DFT results

bare Ru(0001) versus amorphous SiO2 with 4.1 OH per nm², initial uptake of (2,4-dimethylpentadienyl)(ethylcyclopentadienyl)ruthenium after the inhibitor butanal (100 Pa; a layer with a one-molecule gap in each cell wherever it stays), precursor at 10 Pa; transition-state theory on optB88-vdW//r2SCAN+rVV10 (no better than guessing on published processes) (remark: r2SCAN+rVV10 missed its lab check on sticking probabilities; first steps on ideal surfaces, not a film's selectivity; one patch of a glass that a learned potential made; the slab has a lower form; this approach missed its lab check on selectivity; uptake on Ru(0001) may be too high; uptake on SiO2 is rough); log10 uptake rate on Ru(0001) minus log10 uptake rate on SiO2 at 250 °C 2.5; log10 uptake rate on Ru(0001) minus log10 uptake rate on SiO2 at 350 °C 1.2